Computed values

With RPBE//rev-vdW-DF2, we obtain for conversion of the ring species cyclo[C(CH)CHCHCHCH]* to cyclo[C(C)CHCHCHCH]* with release of H* onto Rh(100) an activation barrier relative to the adsorbed reactant of 0.62 eV.
Calculations on Si on Sb's site in zinc-blende GaSb (F-43m) (in its lowest form at each charge) with HSE (remark: not checked against measurements) yield a change in defect formation energy at -1.5% volumetric strain under hydrostatic deformation, charge state -1, Fermi level at the VBM of -83 meV, a change in defect formation energy at +1.5% volumetric strain under hydrostatic deformation, charge state -1, Fermi level at the VBM of 79 meV, a formation enthalpy change of the defect in charge state -1 with -2% equibiaxial strain in the (001) plane, Fermi energy at the valence-band edge of -212 meV, a formation enthalpy change of the defect in charge state -1 with +2% equibiaxial strain in the (001) plane, Fermi energy at the valence-band edge of -21 meV, a change in defect formation energy at -1% strain under uniaxial stress along [110], charge state -1, Fermi level at the VBM of -91 meV and a change in defect formation energy at +1% strain under uniaxial stress along [110], charge state -1, Fermi level at the VBM of -4 meV.
With optB88-vdW//rev-vdW-DF2, we obtain for an adlayer of SiF on Si/Ti-terminated Ti5Si3(0001) (1.44 nm² cell) (remark: not checked against measurements) an adlayer formation energy per adsorbate at 9.7 nm⁻², from HF(g), SiH₄(g) and H₂(g) of -1.49 eV, an adlayer formation energy per adsorbate at 12.5 nm⁻², from HF(g), SiH₄(g) and H₂(g) of -1.37 eV, an adlayer formation energy per adsorbate at 13.2 nm⁻², from HF(g), SiH₄(g) and H₂(g) of -1.34 eV and an adlayer formation energy per adsorbate at 14.6 nm⁻², from HF(g), SiH₄(g) and H₂(g) of -1.22 eV.
With rev-vdW-DF2//r2SCAN+rVV10, we obtain for the etch step (*Si)Si(OH)3 + H2O2(g) → *Si(OH) + Si(OH)4(g) (H2O2 breaking the last Si-Si back bond; once the site has reacted with 2 H2O) on Si(110) with a monolayer of H (one on each outermost Si atom) (simulation box with 1.25 nm² in-plane area) (remark: not checked against measurements; may include the relief of strain in an etched pit) an overall reaction energy (isolated reactants to isolated products) of -6.24 eV, an energy of the adsorbed products relative to the separated reactants of -6.89 eV and a desorption energy E_des of the volatile product of 0.65 eV.
With PBEsol on HSE06 geometries, we obtain for W on In's site next to a vacancy of In in bixbyite In2O3 (Ia-3) (charge +1, spin 1/2, on the In site with 6 O at a mean 2.18 Å and the In site with 6 O at a mean 2.19 Å, about C1 symmetry, nucleus: In with 6 O at 2.11 to 2.22 Å, 2.16 Å from the atom with the most spin) (remark: this charge is never the stable one) a ¹¹⁵In nuclear quadrupole coupling constant of -101 MHz and an atomic spin population (Voronoi partitioning) of -0.005 electrons.
With RPBE//r2SCAN+rVV10, we obtain for the reaction Al* + 3 F* + en(g) → Al vacancy + AlF3(en)(g) (en = ethylenediamine) at a top Al atom (originally bonded to 3 F and 3 O) on fluorinated α-Al2O3(0001), with 10.2 F per nm² (in a rebuilt form of the surface, 1.37 nm² cell) (remark: not checked against measurements; the surface has many rebuilt forms, and lower ones may exist) a ΔE_overall per atom removed of 1.24 eV.
With ωB97M-V/SMD//B3LYP-D4, we obtain for the third transition state in the aqueous cleavage of the Si-H bond of Si(SiH3)F2-H (a cluster model of silicon) by OH⁻ with N(CH3)4⁺ (3 further explicit waters, etchant at 1 mol/L, its parts already together, associative path; at this point: 2 H transfers) a central Si atomic charge (IAO) of 1.62 e and a leaving H atom charge (IAO) of -0.51 e.
With one-shot HSE06 on r2SCAN+rVV10 orbitals and geometries, we obtain for a free-standing (101) film of 6 cation layers cut from anatase (I41/amd) TiO2 (2×1 cell, bare, doped with 1 La for Ti and 1 F for O per 39 Å² cell, dopants in the outermost cation layer) (remark: not checked against measurements; the k-mesh can miss a band edge) an ionization energy (IE) on the side nearer the dopant atoms of 6.31 eV and an ionization energy (IE) on the side opposite the dopants of 8.35 eV.
Calculations on a C atom (bonded to 3 H and C) of gaseous propene (single molecule in vacuum) with all-electron r2SCAN ΔSCF on r2SCAN+rVV10 geometries yield a shift in C 1s core ionisation energy relative to carbon attached to 4 H in CH₄ gas of 0.03 eV.
Calculations on an O atom (neighbours Ga at 1.87 Å (which has 4 O), Ga at 1.92 Å (5 O), Ga at 2.01 Å (5 O)) in amorphous ternary oxide containing indium and gallium in a mole ratio of 1 to 1 (defect-free, melt-quenched sample 7, broadened by 1 eV, energy scale aligned to the experimental peak of ZnO) with LAK with a full core hole on r2SCAN geometries (remark: such values missed their lab check; a learned potential made the glass) yield a leading-edge position of the O K-edge XAS at σ_abs = 0.25 Mb of 532.86 eV, an E_centroid (O K-edge XAS, 528–548 eV) of 538.62 eV, an O K-edge NEXAFS peak position (1st of 3) of 534.8 eV, an energy of the 2nd of 3 peaks in the O K-edge XANES of 538.3 eV and an oxygen K-edge NEXAFS peak position (3rd peak out of 3) of 541.9 eV.
Calculations on (Ga, La) co-doped layered hexagonal AlN with 4.17% Ga and 4.17% La on the cation sites, layers held flat (zero pressure, one Al₄₄Ga₂La₂N₄₈ SQS) with r2SCAN+rVV10 yield an effective coordination number around N of 4.3 and a mean bond length around N of 1.951 angstrom.
With RPBE//r2SCAN+rVV10, we obtain for the reaction S (adatom) + Si (top layer) → S (top layer) + Si (adatom) (an adatom's exchange into the top layer) on clean Si(001)-2×1, strained by −1.5% in its plane (2.29 nm² cell) (remark: not checked against measurements; a bare dimer is flat rather than buckled in some state) an Ea, largest rise from a local minimum to a saddle point of 1.71 eV and a reverse activation barrier, largest minimum-to-saddle rise of 0.95 eV.
With rev-vdW-DF2//r2SCAN+rVV10, we obtain for the reaction 1/2 N2(g) → N(surface) on initially bare Ir(100), after adsorbing 13.6 N per nm² (1.18 nm² cell) (remark: r2SCAN+rVV10 missed its lab check; a rebuilt layer, which a real surface needn't reach) a cumulative average reaction energy up to this coverage, starting from zero of 0.37 eV and an average reaction energy from 10.2 per nm² to this coverage of 1.12 eV.
With optB88-vdW//rev-vdW-DF2, we obtain for the elementary step SiHCl₃* → SiHCl₂* + Cl* on the Si termination of NbSi₂(101̄2) at 16.3 nm⁻² F precoverage (slab area 1.53 × 10⁻¹⁴ cm² per cell) (remark: the same calculation in rev-vdW-DF2 missed its lab check on clean surfaces' barriers; the layer has a lower arrangement that the search missed; the barrier may be too high, as the path starts above the reactants' lowest state; the surface itself rearranges; the layer rearranges into a higher form than its reference, and a lower one may exist; may include a further rebuilding of the surface; the clean surface's value is doubtful) a transition-state destabilization relative to the clean surface, both energies referenced to the gas (positive = less stable) of 4.31 eV.
Calculations on Au at the Ge position (Au_Ge) in tetragonal GeO₂ (lowest-energy configuration for each charge state) with HSE (remark: the supercell may bias an open shell's anisotropy; not checked against measurements) yield a (+1/0) charge transition level above the VBM at -1.5% hydrostatic volume change of 2.038 eV, a (+1/0) charge transition level above the VBM at +1.5% hydrostatic volume change of 1.845 eV, an ε(+1/0) − E_VBM at -2% biaxial (001) strain of 2.241 eV, an ε(+1/0) − E_VBM at +2% biaxial (001) strain of 1.691 eV, a (+1/0) charge transition level above the VBM at -1% strain under uniaxial stress along [100] of 1.982 eV and a (+1/0) charge transition level above the VBM at +1% strain under uniaxial stress along [100] of 1.905 eV.
With r²SCAN, we obtain for Br at the S position (Br_S) in cubic CdS (#216) a Q_Bader(Br), q = +1 of -0.58 e.
Calculations on an O atom (neighbours Ga at 1.83 Å (which has 4 O), Ga at 1.89 Å (5 O), Zn at 1.94 Å (4 O)) in amorphous ternary oxide containing gallium and zinc in a mole ratio of 2 to 1 (defect-free, melt-quenched sample 6, broadened by 1 eV, energy scale aligned to the experimental peak of ZnO) with r2SCAN with a full core hole (remark: such values missed their lab check; a learned potential made the glass) yield a leading-edge position of the O K-edge XAS at σ_abs = 0.25 Mb of 532.81 eV, an E_centroid (O K-edge XAS, 528–548 eV) of 538.76 eV, an O K-edge NEXAFS peak position (1st of 2) of 534.5 eV and an energy of the 2nd of 2 peaks in the O K-edge XANES of 544.7 eV.
With RPBE on rescaled r2SCAN geometries, we obtain for O bound to the N vacancy in Nb₂N (#162) (lowest-energy N site, O coordinated to 6 Nb) (remark: not checked against measurements; includes the vacancy's move to another kind of site) an Eb of interstitial O to the vacancy (no ZPE, Eb > 0 for attraction) of 1.68 eV and a vacancy trap binding energy for the oxygen interstitial (attraction positive, r2SCAN ZPVE included) of 1.68 eV.
Calculations on an N atom (in C8H24N4Ta; bonded to 2 C and Ta, and to Mo of the surface; N-C 1.46 to 1.47 Å, N-Ta 2.15 Å, N-surface Mo 2.27 Å) of reacted Ta(NMe2)5 (split into C8H24N4Ta (on Mo) and C2H6N (on Mo)) on pristine Mo(110) (coverage 0.89 × 10¹⁴ cm⁻²) with PBEsol ΔSCF on r2SCAN+rVV10 geometries (remark: not checked against measurements; other products may be lower) yield a core-level N 1s binding-energy shift (relative to N bonded to 2 C and Ta in gaseous Ta(NMe2)5, a mean over 5 such atoms, after adding the adsorbate-free surface's work function) of 0.80 eV.
Calculations on the band of the skeletal bend at C bonded to O and Ru (mixed with the skeletal bend at Ru bonded to seven C and O; antisymmetric Ru-C stretch of C bonded to O and Ru; the 2nd highest in wavenumber of 3 such; one mode per cell) at the reacting site after the step O-H* + RuCpEt(CO)2 → O-Ru(C5H5)(CO)2* + C2H6 on α-cristobalite SiO2(101) with 4.9 single silanols per nm² (1.6 nm² cell) with r2SCAN+rVV10 (remark: such values missed their lab check in r2SCAN+rVV10; the product may have lower forms) yield a harmonic wavenumber of 532 cm-1 and a harmonic wavenumber with deuterium substituted for hydrogen of 531 cm-1.
Calculations on CH3NCHC(CH2)OH adsorbed on Ni/Si-terminated NiSi(010) (axes b < a < c) with rev-vdW-DF2 (remark: this method missed its lab check) yield a ΔE_ads (negative for stable adsorption) of -2.71 eV and a formation energy (gas-phase reference states: CH₄, H₂O, NH₃, H₂) of 3.11 eV.
With LAK with a full core hole on r2SCAN geometries, we obtain for an O atom (neighbours In at 2.07 Å (which has 5 O), In at 2.07 Å (6 O), In at 2.26 Å (6 O), In at 2.48 Å (6 O); 2.74 Å from the defect) at an O vacancy (charge +2; the missing O was bonded to 1 In and 2 Zn; nearest metals In at 2.2 Å, Zn at 2.3 Å, Zn at 2.5 Å, In at 3.2 Å and In at 3.7 Å) in amorphous ternary oxide containing indium and zinc in a mole ratio of 5 to 1 (1 eV broadening applied, energy calibrant: measured ZnO peak) (remark: not checked against measurements; a learned potential made the glass) an O K-edge XANES peak height (absolute cross section, peak 1 of 3) of 0.89 Mb, a X-ray absorption cross-section σ at the 2nd of 3 O K-edge peaks of 0.84 Mb and a peak absorption cross section σ_peak at the oxygen K edge (3rd peak out of 3) of 0.36 Mb.
With LAK on r2SCAN geometries, we obtain for an O atom (bonded to 3 In and 1 Zn; 3.84 Å from the defect) at an O vacancy with one H 3.6 Å away (charge -1; as H on metal; the missing O was bonded to 3 In and 1 Ga; the metals nearest to the vacant site are Zn at 1.5 Å, Ga at 1.6 Å, In at 2.5 Å, Zn at 2.8 Å and Zn at 3.5 Å) in amorphous InGaZnO_x (In/Ga/Zn molar ratio 3/1/2) (remark: such values missed their lab check; a learned potential made the glass; it may ionize in a larger cell; metals trap two of the electrons, and in HSE06 such forms are almost never as stable as charge +1) an oxygen-17 quadrupolar coupling C_Q of 2.10 MHz.
With G0W0@ωB97X-D3(BJ)//ωB97X-D3(BJ), we obtain for gaseous GaMe2(NHtBu) (name: (tert-butylamido)dimethylgallium) (remark: not checked against measurements) a negative of the energy of occupied level 2 relative to vacuum, counted from the highest, degenerate levels grouped of 9.8 eV, a negative of the energy of occupied level 3 relative to vacuum, counted from the highest, degenerate levels grouped of 10.7 eV, a negative of the energy of occupied level 4 relative to vacuum, counted from the highest, degenerate levels grouped of 11.9 eV, a negative of the energy of occupied level 5 relative to vacuum, counted from the highest, degenerate levels grouped of 13.0 eV, a negative of the energy of occupied level 6 relative to vacuum, counted from the highest, degenerate levels grouped of 13.0 eV and a negative of the energy of occupied level 7 relative to vacuum, counted from the highest, degenerate levels grouped of 13.3 eV.